Simulation summary

Crystal & System & Theory & Remark & Transition-state energy referenced to the reactants at infinite separation [eV] & Barrier height measured from the adsorbed state [eV] \\
\hline
amorphous HfO2 with 6.7 OH per nm² & reaction O-[C3H9Si]* + ZrCp(NMe2)3 → O-Zr(C5H5)(NMe2)2* + [C3H9Si]NMe2 (ZrCp(NMe2)3 = (cyclopentadienyl)tris(dimethylamido)zirconium) at a full inhibitor layer of (dimethylamino)trimethylsilane (bound by SiMe3(NMe2) + H* → SiC3H9* + C2H7N; 2.5 per nm²), less one molecule per cell,, 1.19 nm² cell & optB88-vdW//r2SCAN+rVV10 & not checked against measurements; from a constrained structure, not a true saddle; one patch of a glass that a learned potential made & 0.52 & 1.96 \\